Simulation summary

formula  symmetry  case  method  result  observed
PoHgSe2  C2/m, #12  two-dimensional crystal, 4 layers thick  HSE06+D3  calculated minimum direct band gap 1.211 eV; directionally averaged hole effective mass (harmonic mean) 0.502 m0  -
niobium monosulfide (NbS)  P3m1, #156  -  HSE  electronic density of states near the Fermi level (within about 0.4 eV) 0.484 states/eV per atom  -
ScIn6GaN8  C2/m  neutral Sc-on-In antisite (site 3 of 3), 32-atom cell, from the pure elements  GGA-PBEsol  ΔE_f -4.26 eV  -
ReO3-type tungstic oxide  -  -  PBE0  calculated largest gap near E_F 2.410 eV; calculated electronic gap between occupied and empty levels 2.410 eV  WO3 (P21/c): band gap 2.76 eV